Simulation summary

CuAlTiS4 [Imma], neutral Ti interstitial, 28-atom cell
functional: LDA
density of states within about 0.4 eV of the Fermi level: 0.459 states/eV per atom

rhombohedral WNb3C4 [R-3m, #166], substitutional Ta on the W site (Ta_{W}), sublattice concentration 1/4
functional: AM05
density of states within about 0.4 eV of the Fermi level: 0.374 states/eV per atom

Co4Pt5Cu [P4/mmm]
functional: r2SCAN
density of states within about 0.4 eV of the Fermi level: 0.769 states/eV per atom
spin polarisation near the Fermi level: -57.38 %
largest spin moment on one atom: 2.186 μB

SnSi5C4Ge2 [Pm]
functional: vdW-DF-cx
density of states within about 0.4 eV of the Fermi level: 0.166 states/eV per atom

tetragonal Ga3Co4Fe [P4/mmm, #123], neutral missing Co atom (V_{Co}) (14-fold site), 32-site supercell
functional: r2SCAN+rVV10
remark: doubtful
density of states within about 0.4 eV of the Fermi level: 0.345 states/eV per atom
spin polarisation near the Fermi level: 13.87 %
net spin moment of the cell: 20.79 μB
largest spin moment on one atom: 3.077 μB

A15 IrTi3, substitutional Re on the Ti site (Re_{Ti}), sublattice concentration 1/24
functional: r2SCAN+SOC
density of states within about 0.4 eV of the Fermi level: 1.133 states/eV per atom

monoclinic La2Pd6BSn [C2/m, #12], neutral interstitial Kr atom (Kr_{i}), 30-site supercell
functional: MVS
density of states within about 0.4 eV of the Fermi level: 0.433 states/eV per atom

trigonal Ta2ScSr3O9 [P-3m1, #164], neutral Sc antisite on the Sr site (Sc_{Sr}) (site 2 of 2), 30-site supercell
functional: HSE06
density of states within about 0.4 eV of the Fermi level: 0.144 states/eV per atom